Calculated properties

Calculations on free-standing TiO2 in the rutile structure (P42/mnm, (110) slab, thickness = 4 cation layers) (2×1 cell, with 1 × (3 O replaced by 2 N) on each face per 38 Å² cell) with HSE06 on r²SCAN+rVV10 geometries (remark: not checked against measurements; these methods wrongly put other TiO2 phases below rutile) yield an energy of formation from bulk rutile (P42/mnm), free NH3 and free H2O at 0 K of 706.5 meV per cation.